Calculated properties

## dissociation step *CH3N(C)CHCNC → *CH3N(C)CHC + *CN on the (0001) facet of Co
harmonic transition-state theory on RPBE//rev-vdW-DF2 results
log10 of the forward rate constant in s⁻¹ (200 °C): 7.3
log10 of the forward rate constant in s⁻¹ (300 °C): 8.3
log10 of the forward rate constant in s⁻¹ (400 °C): 9.1
log10 of the backward rate constant in s⁻¹ (300 °C, per site at unit coverages): 5.1

## amorphous indium zinc oxide with an atomic In:Zn ratio of 1:2, O atom (bonded to 1 In and 3 Zn; 3.68 Å from the defect) at interstitial H (charge +1; as a hydroxyl; nearest metals Zn at 2.2 Å, In at 2.5 Å, In at 2.7 Å, Zn at 2.8 Å and Zn at 2.9 Å)
DFT-r2SCAN results
remark: not checked against measurements; a learned potential made the glass; without the cell's charged background, about 0.2 eV higher per unit of positive charge; with the core hole its sign may differ
initial-state O 1s binding-energy shift (relative to its element's mean in the defect-free film): 0.21 eV
initial-state O 1s binding-energy shift (relative to the same atom without the defect): 0.20 eV

## wurtzite GaN [P63mc], B on Ga's site next to Mn on Ga's site, charge +2, spin 1, about Cs symmetry, nucleus: Mn with 4 N at 1.69 to 1.85 Å, part of the defect and with the most spin
r2SCAN on HSE06 geometries results
net spin on the atom (in its Voronoi cell): 1.925 electrons

## a-In–Ga–Zn–O with cation ratio In:Ga:Zn = 2:1:2, Ga atom (with a share of the trapped electrons; neighbours O at 1.86, 1.95 and 1.98 Å; nearest metal In at 2.62 Å; 1.84 Å from the defect) at an O vacancy holding one H (charge -1; as H on metal; the missing O was bonded to 3 In and 1 Ga; nearest metals Ga at 1.8 Å, In at 2.2 Å, In at 2.4 Å, In at 2.5 Å and Ga at 3.4 Å)
HSE06 on r2SCAN geometries results
remark: such values missed their lab check; a learned potential made the glass; it may ionize in a larger cell; metals trap two of the electrons, and in HSE06 such forms are almost never as stable as charge +1
quadrupole coupling C_Q of ⁷¹Ga: -26.9 MHz
field-gradient asymmetry η: 0.38

## OsAl [No. 221], vacancy-assisted rhodium migration, substitutional on the Al site, paired with V_Al
PBEsol on r2SCAN geometries results
remark: the same calculation in r2SCAN missed its lab check; a lower, disordered structure isn't counted; an upper bound
activation energy of diffusion at a fixed vacancy concentration: 3.63 eV

## a-In–Ga–Zn–O with cation ratio In:Ga:Zn = 5:1:3, O atom (bonded to 3 In and 1 Zn; 3.77 Å from the defect) at an O vacancy with one H 3.8 Å away (charge -1; as H on metal; the missing O was bonded to 1 Ga and 2 Zn; the metals nearest to the vacant site are In at 1.6 Å, In at 1.8 Å, Zn at 1.9 Å, Zn at 3.5 Å and In at 3.6 Å)
DFT-r2SCAN results
remark: such values missed their lab check; a learned potential made the glass; it may ionize in a larger cell; metals trap two of the electrons, and in HSE06 such forms are almost never as stable as charge +1
quadrupole coupling C_Q of ¹⁷O: 1.22 MHz
field-gradient asymmetry η: 0.05

## α-cristobalite SiO2(101) with a single-silanol density of 4.9 nm⁻², band of the torsion of OH bonded to Hf (the higher in wavenumber of 2 such; one mode per cell) at the reacting site before the step O-HfCl(OH)2* + H2O → O-Hf(OH)3* + HCl (earlier: HfCl4 binds at O-H and loses Cl as HCl, then H2O replaces the grafted group's Cl with OH, releasing HCl (twice)), cell area 1.6 nm²
rev-vdW-DF2 results
remark: not checked against measurements; less sure, as it couples to atoms that were held
infrared intensity (per cell, field normal to the surface): 11 km/mol

## wurtzite AlN [P63mc], Be on Al's site next to Zr on Al's site, charge +1, spin 1/2, about C1 symmetry, nucleus: Al with 4 N at 1.87 to 1.90 Å, 1.89 Å from the atom with the most spin, the higher in isotropic coupling's size of 2 such
DD-PBE0 on HSE06 geometries results
quadrupole coupling eQVzz/h of ²⁷Al: 4.83 MHz
net spin on the atom (in its Voronoi cell): -0.002 electrons

## AuSn [No. 194], structure type NiAs, shear plane (0001), shear direction [1-100], other σij = 0
DFT-r2SCAN results
volume change (at 14% shear strain): 1.3 %
volume change (at 17.5% shear strain): 2.2 %

## c-Si, indium at a substitutional site adjacent to nickel in an interstitial position, total magnetization (μB): 1 for q = 0, 0 for q = -1, metastable minimum for q = 0
HISS results
mass-weighted displacement ΔQ between the charge states (0/-1): 6.56 amu^½ Å
largest displacement of an atom between the charge states (0/-1): 0.79 Å

## N/Cl anion-site codoped P21/c monoclinic ZrO2 at 3.12% and 3.12% of anion sites respectively, unstrained Zr32O60N2Cl2 supercell
r2SCAN+rVV10 results
remark: not checked against measurements
mean optical permittivity: 5.05

## interstitial O in amorphous In-Ga-Zn oxide (In:Ga:Zn = 1:3:2), at a site where it rests at charge 0 as a peroxide ion, with O bonded to Ga at 1.94 Å, Ga at 2.12 Å, and O bonded to Zn at 2.02 Å, Ga at 2.16 Å, Zn at 2.19 Å
HSE06 (relaxed in HSE06) results
remark: a learned potential made the glass; not checked against measurements, and a related check on crystals missed; one site in one model; a lower form of another sort isn't counted
effective correlation energy U: -0.46 eV

## rhombohedral LaAlO3, vacancy on the oxygen sublattice, total spin moment of 1 μB in the +1 charge state and 0 μB in the 0 charge state
DFT-r2SCAN results
remark: such values missed their lab check
relaxation energy (charge +1, from the geometry of charge 0): 0.99 eV
Huang Rhys factor (charge +1, from the geometry of charge 0): 22
effective phonon energy (charge +1, along the +1/0 configuration coordinate): 38 meV
relaxation energy (charge 0, from the geometry of charge +1): 0.92 eV
Huang Rhys factor (charge 0, from the geometry of charge +1): 20
effective phonon energy (charge 0, along the +1/0 configuration coordinate): 37 meV

## am-In2O3, O atom (bonded to 4 In; 3.13 Å from the defect) at interstitial H (charge +1; as a hydroxyl; nearest metals In at 2.6 Å, In at 2.7 Å, In at 2.8 Å, In at 2.9 Å and In at 2.9 Å)
DFT-r2SCAN results
remark: such values missed their lab check; a learned potential made the glass; the sign means little, as η is near 1
quadrupole coupling C_Q of ¹⁷O: 1.69 MHz
field-gradient asymmetry η: 0.98

## gaseous BCl(NEt2), name: chloro(diethylamido)boron
binary-encounter-Bethe (BEB) theory on Hartree-Fock orbitals with an ωB97M-V threshold results
remark: this method missed its lab check
peak total electron-impact ionization cross section: 17.3 Å²

## a-In–Ga–Zn–O with cation ratio In:Ga:Zn = 1:3:6, O atom (neighbours Ga at 1.84 Å (which has 4 O), Zn at 1.84 Å (3 O), Ga at 1.87 Å (4 O); 3.2 Å from the defect) at an O vacancy (charge +2; the missing O was bonded to 2 Ga and 1 Zn; nearest metals Ga at 1.8 Å, Zn at 1.9 Å, Ga at 2.7 Å, In at 3.1 Å and Zn at 3.1 Å)
DFT-r2SCAN results
remark: not checked against measurements; a learned potential made the glass; without the cell's charged background, about 0.2 eV higher per unit of positive charge; with the core hole its sign may differ
initial-state O 1s binding-energy shift (relative to its element's mean in the defect-free film): 0.44 eV
initial-state O 1s binding-energy shift (relative to the same atom without the defect): 0.55 eV

## single Ir adatom at a triangular-microfacet step edge (B step) on the (111) face of Ag
transition-state theory on RPBE with r2SCAN+rVV10's prefactor results
remark: the same calculation in r2SCAN+rVV10 missed its lab check on barriers; the adatom is metastable, as it's lower once it enters or rearranges the surface; functionals disagree on its spin
rate per path of hopping along the step's foot (25 °C): 19000 s⁻¹
rate per path of hopping along the step's foot (100 °C): 780000 s⁻¹
rate per path of hopping along the step's foot (250 °C): 5.3e+07 s⁻¹
rate per path of hopping along the step's foot (400 °C): 5.4e+08 s⁻¹

## an As vacancy near the interface of HfO2 on Ga-terminated GaAs(001), 7.6 Å into the GaAs from interface 1, the upper cation-terminated (001) face of GaAs against HfO2, at a site bonded to 4 Ga, Fermi level at the VBM of GaAs, against grey As
HISS results
remark: one site in one model; the defect moves or rebonds away from this site; not checked against measurements
formation energy (charge -3): 7.54 eV

## reaction Si2Cl6* → 2 SiCl3* on Ni-terminated δ-Ni2Si(100) (axes b < a < c) precovered with 3.8 CO per nm², surface cell area 1.05 nm²
harmonic transition-state theory on rev-vdW-DF2 results
remark: this method missed its lab check on clean surfaces' barriers; the layer rearranges into a higher form than its reference, and a lower one may exist; DFT didn't follow the whole path; may be too fast, as any rise to the separated fragments isn't counted
log10 of the forward rate constant in s⁻¹ (200 °C): -0.4
log10 of the forward rate constant in s⁻¹ (300 °C): 1.8
log10 of the forward rate constant in s⁻¹ (400 °C): 3.4
log10 of the reaction probability per collision from the gas (300 °C, if the layer doesn't block it): -10.0

## h-BN [P63/mmc], Be on B's site next to C on N's site, at the measured lattice, charge 0, spin 1, about C2v symmetry, nucleus: N with 2 B at 1.41 to 1.42 Å and 1 Be at 1.51 Å, 2.75 Å from the atom with the most spin, mean of 2 alike
DFT-HSE06 results
remark: the ground state is unsure
isotropic ¹⁴N hyperfine coupling a: 3.51 MHz
axial ¹⁴N hyperfine coupling b (A∥ = a + 2b): 1.24 MHz
quadrupole coupling eQVzz/h of ¹⁴N: -1.70 MHz
field-gradient asymmetry η: 0.07
net spin on the atom (in its Voronoi cell): 0.041 electrons
net s spin on the atom (in its PAW sphere): 0.003 electrons

## Al2O3 film on a cation-terminated (001) In0.5Ga0.5As substrate, O atom (bonded to 2 Al at 1.74 Å and 1 In at 2.17 Å; 3.9 Å from the defect's centre; 1.3 Å into the amorphous Al2O3 from the interface) at a Ga dangling bond (backed by two As and one O) with added Cl (charge 0; 0.1 Å into the In0.5Ga0.5As from the interface) in a stack
r2SCAN ΔSCF on HSE06 geometries results
remark: atoms' shifts narrowly missed their lab check; one small model of the interface; the alloy is an ordered stand-in
core-level O 1s binding-energy shift (relative to the same atom without the defect): -0.15 eV

## ordered AlSb0.5As0.5 [No. 115], aluminum-site chromium, chemically ordered alloy
DD-RSH-CAM results
remark: spin-orbit coupling matters here, and is left out; less sure for a partly filled d or f shell; this method missed its lab check
transition level above valence band (0/-1): 0.74 eV
transition level below conduction band (0/-1): 0.69 eV

## ZnTe [No. 216], platinum in an interstitial position, each chemical potential set to the energy per atom of the pure element
r2SCAN+rVV10 with HSE06 band edges results
remark: a lower state may be missing; not checked against measurements
formation energy with Fermi level in mid gap: 1.49 eV
most stable charge with Fermi level in mid gap: 0.00 e

## additional O atom in a-ZrB2, strongest binding site in one cell, Zr neighbor distances 2.10/2.12/2.14/2.19 Å
DFT-r2SCAN results
remark: a learned potential made the glass
vibrational frequency of O in the fixed host (lowest of three modes): 435 cm⁻¹
vibrational frequency of O in the fixed host (middle of three modes): 444 cm⁻¹
vibrational frequency of O in the fixed host (highest of three modes): 513 cm⁻¹

## amorphous Si3N4 with 4.3 F and 4.3 NH per nm², etch step (*N)SiF3 + HF(g) + H2O(g) → *NH + H2O(g) + SiF4(g) (HF breaking the last Si-N back bond, with H2O as the proton's relay; once the site has reacted with 2 HF), at the Si that starts bonded to F at 1.57, F at 1.57, F at 1.58 and N at 1.68 Å, whose 1.68 Å bond breaks, 1.16 nm² cell
HSE06-D3(BJ)//r2SCAN+rVV10 results
remark: not checked against measurements; its edge-sharing tetrahedra may be unusually reactive; one patch of a glass that a learned potential made; one site of one small amorphous model; the reference surface relaxed to a lower form; the surface is metastable, as it has a lower form
reaction energy (from the separated reactants to the separated products): -0.26 eV
reaction energy (from the separated reactants to the adsorbed products, before desorption): -1.50 eV
desorption energy of both gaseous products: 1.24 eV

## gas-phase formation of MoBr3I and AlBrI2 from MoBr4 and AlI3 via ligand exchange
collision theory for hard spheres 5 Å across results
remark: not checked against measurements; no saddle was found, and the real rate may be far lower
log10 of an upper bound on the rate constant in cm³ molecule⁻¹ s⁻¹ (100 °C, high-pressure limit): -9.8
log10 of an upper bound on the rate constant in cm³ molecule⁻¹ s⁻¹ (200 °C, high-pressure limit): -9.8
log10 of an upper bound on the rate constant in cm³ molecule⁻¹ s⁻¹ (300 °C, high-pressure limit): -9.7
log10 of an upper bound on the rate constant in cm³ molecule⁻¹ s⁻¹ (400 °C, high-pressure limit): -9.7

## 4H-SiC, silicon-site vanadium adjacent to a carbon self-interstitial, 4H, q = 0, Cs symmetry
PBEsol at r2SCAN's lattice results
bond length C-C (at the defect): 1.364 Å

## pristine NiAl (110) facet, C atom (in a molecule with no bond to the surface; bonded to 3 H and C) of intact adsorbed Pt(MeCp)Me3, at a coverage of 1.08/nm²
RPBE ΔSCF on r2SCAN+rVV10 geometries results
remark: not checked against measurements
core-level C 1s binding-energy shift (relative to C bonded to 3 H and C in gaseous Pt(MeCp)Me3, after adding the adsorbate-free surface's work function): -1.22 eV

## amorphous Zn2SiO4, reaction Zn-O + H2 → Zn-H + H-O of one molecule with one Zn-O bond, at one 1.87 Å bond picked as typical, with the attacked Zn bonded to 4 O, and the leaving O to 1 Si and 2 Zn at angles of 111° and 127° to the bond
r2SCAN on r2SCAN+rVV10 geometries results
remark: barely checked against measurements; a learned potential made the glass; probably about 0.2 eV too low, to judge by coupled cluster on molecules; the search is unsure in glasses with a metal; reducing the cations instead may be far more favourable
transition-state energy (relative to the free gas and the empty glass): 1.68 eV
activation barrier (from the molecule's lowest state beside the bond): 1.67 eV

## HfF3-NH2(aq), unreacted, with the bond to be attacked shown as a dash
ωB97M-V/SMD//B3LYP-D4 results
Hf-N Wiberg bond order (bond to the leaving group): 1.01
intrinsic atomic orbital charge on the central Hf: 2.04 e
intrinsic atomic orbital charge on the leaving N: -1.00 e
HOMO energy: -9.824 eV
LUMO energy (may be a diffuse state): 0.682 eV

## In/Ta-substituted SrHfO3 in the perovskite structure (1 Hf-site In and 1 Hf-site Ta per 8 f.u.), most stable ordering identified (P-1), optimized at zero stress
r2SCAN+rVV10 results
remark: not checked against measurements
effective coordination number of Hf: 6
largest displacement of Hf from its ideal site: 0.00 Å
mean bond length of Ta: 1.993 Å
shortest bond of Ta: 1.955 Å
effective coordination number of Ta: 6
largest displacement of Ta from its ideal site: 0.00 Å

## one He atom on free-standing monolayer 1H-MoS2 with a vacancy of one Mo and all its six S neighbours, at the maximum of the minimum-energy path through the sheet
r2SCAN+rVV10 results
remark: within the noise
imaginary wavenumber along the path with the sheet held still: 47 cm-1